Calculated properties

YMgZn2Ga2 in P-3m1, #164; DFT (r2SCAN); atomic volume: 18 Å^3/atom
C4S6 in P21/c; r2SCAN+rVV10; mean Bader charge on carbon atoms: -0.51 e; mean Bader charge on sulfur atoms: 0.34 e